Computed values

formula, space group, theory, result
Bi2CuMnSe5, Cmc2_1, r2SCAN+rVV10, per-atom electron population of the occupied Bi(6s) states 1.9; barycentre of the filled part of the Bi 6s band referenced to the Fermi energy -10.83 eV; per-atom electron population of the occupied Bi(6p) states 2.4; per-atom electron population of the occupied Cu(3d) states 9.6; barycentre of the filled part of the Cu 3d band referenced to the Fermi energy -2.44 eV; per-atom electron population of the occupied Mn(3d) states 5.3
CrV2Te6, C2/m, r2SCAN+rVV10, per-atom electron population of the occupied Te(5p) states 4.3; barycentre of the filled part of the Te 5p band referenced to the Fermi energy -2.60 eV
La2Cr2Ge2N, C2/m, DFT-r2SCAN, per-atom electron population of the occupied La(5d) states 2.0; barycentre of the filled part of the La 5d band referenced to the Fermi energy -2.31 eV; per-atom electron population of the occupied La(4f) states 0.2; barycentre of the filled part of the La 4f band referenced to the Fermi energy -1.79 eV; per-atom electron population of the occupied Cr(3d) states 4.8; barycentre of the filled part of the Cr 3d band referenced to the Fermi energy -1.91 eV
BiTeO4, Cc, DFT-r2SCAN, per-atom electron population of the occupied Te(5p) states 1.6; occupied Te 5p band centre relative to the VBM -4.80 eV; per-atom electron population of the occupied O(2p) states 5.0; occupied O 2p band centre relative to the VBM -2.59 eV
CrSbS, P213, DFT-r2SCAN, per-atom electron population of the occupied S(3p) states 4.6; occupied S 3p band centre relative to the VBM -3.88 eV
Ca3Ga9Al2, Immm, DFT-r2SCAN, per-atom electron population of the occupied Ga(4s) states 1.1; barycentre of the filled part of the Ga 4s band referenced to the Fermi energy -6.49 eV; per-atom electron population of the occupied Ga(4p) states 2.3; barycentre of the filled part of the Ga 4p band referenced to the Fermi energy -3.48 eV; per-atom electron population of the occupied Al(3p) states 2.1; barycentre of the filled part of the Al 3p band referenced to the Fermi energy -3.98 eV
V6AuGe, Pm-3, DFT-r2SCAN, per-atom electron population of the occupied Ge(4p) states 3.3; barycentre of the filled part of the Ge 4p band referenced to the Fermi energy -3.65 eV
La3YN4, Pm-3m, DFT-r2SCAN, per-atom electron population of the occupied N(2p) states 4.0; occupied N 2p band centre relative to the VBM -1.60 eV